Simulation summary

| Compound | Space group | Functional | Result | measured |
|---|---|---|---|---|
| Ta₃WN₄ | P6̄m2 | PBEsol | theoretical density 15.52 g/cm3; energy relative to competing phases 64 meV atom⁻¹; N(E_F) 0.36 per eV per atom | - |
| Co8Ge7B | Pm | r²SCAN | theoretical density 8.16 g/cm3; energy relative to competing phases 132 meV atom⁻¹; cohesion energy 4.43 eV per atom; N(E_F) 0.41 per eV per atom | - |
| MgIn2Te4 | R-3m | r²SCAN+rVV10 | theoretical density 5.34 g/cm3; energy relative to competing phases 10 meV atom⁻¹; cohesion energy 3.04 eV per atom | MgIn2Te4 (β-Cu2HgI4 type, I-42m): density 5.39 g/cm³ |
| KTl₂In₃Se₆ | C2/m | r²SCAN+rVV10 | theoretical density 6.56 g/cm3; energy relative to competing phases 22 meV atom⁻¹; cohesion energy 3.27 eV per atom | - |
| Pd3Te2 | R32 | r²SCAN | theoretical density 8.86 g/cm3; energy relative to competing phases -65 meV atom⁻¹; cohesion energy 3.77 eV per atom; N(E_F) 0.33 per eV per atom | Pd3Te2 (Rh3Te2 type, Cmcm): density 9.87 g/cm³ (X-ray density, X-ray diffraction) |
| thorium ditelluride | P3̄m1 | r²SCAN+U+rVV10 | theoretical density 6.74 g/cm3; energy relative to competing phases 79 meV atom⁻¹ | - |
| Sc₃C₂ | Fddd | r²SCAN | theoretical density 3.32 g/cm3; energy relative to competing phases 14 meV atom⁻¹; cohesion energy 6.07 eV per atom; N(E_F) 0.03 per eV per atom | - |
| CuZn2AlSe4 | I-42m | r²SCAN | theoretical density 5.03 g/cm3; energy relative to competing phases 0 meV atom⁻¹; cohesion energy 3.37 eV per atom | - |